First-principles data

L10 PdPt (P4/mmm), (101) surface, 13.5 Å film
functional: r2SCAN+D3(BJ)-ATM
γ_surf: 1.89 J/m²

FeKCl₃(001) (Pnma), 21.3 Å film
functional: GGA-PBEsol
γ_surf: 0.25 J/m²

VTa₂C₃(010) (Immm), 10.9 Å film
functional: GGA-PBE
remark: doubtful: it includes the strain energy of another functional's geometry
γ_surf: 1.48 J/m²

LaRbO₂(11-20) (R-3m), 7.5 Å film
functional: SevenNet-0 (machine-learned potential)
γ_surf: 0.64 J/m²

CoNiCu (I4mm), (110) surface, 3.5 Å film
functional: EAM (force field)
γ_surf: 1.86 J/m²

cobalt ditelluride (CoTe₂) (Pnnm), (010) surface, 12.4 Å film
functional: GGA-PBE
remark: doubtful: it includes the strain energy of another functional's geometry
γ_surf: 0.21 J/m²

PdCo(11-20) (R-3m), 9.2 Å film
functional: MACE-MPA-0 (machine-learned potential)
γ_surf: 1.67 J/m²

rock-salt calcium selenide(001), 8.9 Å film
functional: BLYP
remark: doubtful: it includes the strain energy of another functional's geometry
γ_surf: 0.27 J/m²

TlBiSeTe (R3m), (11-20) surface, 6.6 Å film
functional: PET-MAD-S 1.6 (machine-learned potential)
γ_surf: 0.46 J/m²

rutile-type iridium oxide(001), 4.7 Å film
functional: MACE-MPA-0 (machine-learned potential)
γ_surf: 2.08 J/m²

AgCa(100) (Cmcm), 6.1 Å film
functional: LDA
remark: doubtful: it includes the strain energy of another functional's geometry
γ_surf: 1.01 J/m²

CsCl-type CoSi (Pm-3m), (110) surface, 9.8 Å film
functional: PET-OMat-S (machine-learned potential)
γ_surf: 0.81 J/m²

α′-InAg₃(111), 7.3 Å film
functional: PW91
remark: doubtful: it includes the strain energy of another functional's geometry
γ_surf: 0.59 J/m²

tetrataenite (FeNi), (110) surface, 10.7 Å film
functional: GGA-PBEsol
remark: doubtful: it includes the strain energy of another functional's geometry
γ_surf: 3.02 J/m²

InLiO (P4/mmm), (110) surface, 4.1 Å film
functional: LDA
γ_surf: 0.68 J/m²

ThCr2Si2-type Co₂LaP₂(101), 3.5 Å film
functional: GGA-PBEsol
γ_surf: 1.57 J/m²

VAl(11-20) (P-6m2), 4.1 Å film
functional: PET-OMAD-S (machine-learned potential)
γ_surf: 1.94 J/m²

HfNbO4 (I-4m2), (100) surface, 7.9 Å film
functional: GGA-PBEsol
γ_surf: 0.87 J/m²

WMo4 (Fmmm), (010) surface, 8.9 Å film
functional: GGA-PBEsol
γ_surf: 3.19 J/m²

TiZrHfN₃(010) (Imm2), 6.7 Å film
functional: r2SCAN+SOC
remark: doubtful: it includes the strain energy of another functional's geometry
γ_surf: 1.55 J/m²

SnSiO4 (Pmn21), (100) surface, 9.0 Å film
functional: GGA-PBE
γ_surf: 1.08 J/m²

MnP-type nickel germanide(010), 6.9 Å film
functional: GGA-PBEsol
remark: doubtful: it includes the strain energy of another functional's geometry
γ_surf: 1.73 J/m²

LaBa₂SbO₆(010) (C2/m), 12.1 Å film
functional: PBE+D3(BJ)
γ_surf: 1.46 J/m²

titanium dioxide(B), (001) surface, 12.7 Å film
functional: MACE-MPA-0 (machine-learned potential)
γ_surf: 0.35 J/m²
observed: TiO2 (rutile, P42/mnm): mean surface energy = 2.2 J/m² (anhydrous surface)

Sc₄O₃Se₂S(100) (C2), 8.8 Å film
functional: MACE-MPA-0 (machine-learned potential)
remark: doubtful: the cells may differ in a second way, such as a distortion that only some of them made, so their differences needn't come from the stated change
γ_surf: 0.12 J/m²

orthorhombic nickel monosilicide(100) (Pnma), 5.1 Å film
functional: GGA-PBEsol
remark: doubtful: it includes the strain energy of another functional's geometry
γ_surf: 2.58 J/m²

NbW2CrP2 (P4mm), (110) surface, 4.5 Å film
functional: GGA-PBE
remark: doubtful
γ_surf: 1.70 J/m²

CoMnVSc(110) (P4mm), 4.1 Å film
functional: MACE-MPA-0 (machine-learned potential)
γ_surf: 1.60 J/m²

HP3-silicon disulfide(110), 10.0 Å film
functional: GGA-PBE
γ_surf: 0.56 J/m²

hcp lutetium(0001), 10.7 Å film
functional: GGA-PBE
remark: doubtful: it includes the strain energy of another functional's geometry
γ_surf: 1.28 J/m²

thorium digermanide (ThGe₂) (Cmmm), (100) surface, 8.0 Å film
functional: r²SCAN
γ_surf: 1.11 J/m²

trigonal tellurium(0001), 9.9 Å film
functional: PET-OMat-S (machine-learned potential)
γ_surf: 0.32 J/m²